Calculated properties

amorphous HfO2 on amorphous Al2O3, O vacancy (charge +2; 5.1 Å into the amorphous HfO2 from the interface; nearest its centre are Hf at 2.4 Å, O at 2.4 Å and O at 2.5 Å) in a stack; PBEsol on HSE06 geometries (remark: atoms' shifts narrowly missed their lab check; one small model of the interface; includes a wider rearrangement of the stack); initial-state O 1s binding-energy shift caused by the defect (one atom 3.4 Å from the defect's centre): 0.31 eV; initial-state O 1s binding-energy shift caused by the defect (mean over 2 atoms 3.8 Å from the defect's centre): 0.21 eV; initial-state Hf 4f binding-energy shift caused by the defect (one atom 3.9 Å from the defect's centre): 0.41 eV
HfO2 on InGa3Zn2O8 (both amorphous), C on O's site with added H (charge +7; 2.9 Å into the amorphous InGa3Zn2O8 from the interface; nearest its centre are O at 0.9 Å, C at 1.5 Å and H at 1.5 Å) in a stack; PBEsol on HSE06 geometries (remark: atoms' shifts narrowly missed their lab check; one small model of the interface; includes a wider rearrangement of the stack; an unsure alignment; atoms move off their sites); initial-state O 1s binding-energy shift caused by the defect (one atom 4.3 Å from the defect's centre, the lower in value of 2 sorts there): 0.19 eV; initial-state O 1s binding-energy shift caused by the defect (one atom 4.3 Å from the defect's centre, the higher in value of 2 sorts there): 0.39 eV; initial-state In 3d binding-energy shift caused by the defect (one atom 4.4 Å from the defect's centre): 0.65 eV; initial-state Ga 2p binding-energy shift caused by the defect (one atom 4.5 Å from the defect's centre): 0.35 eV; initial-state Zn 2p binding-energy shift caused by the defect (one atom 4.5 Å from the defect's centre): 0.79 eV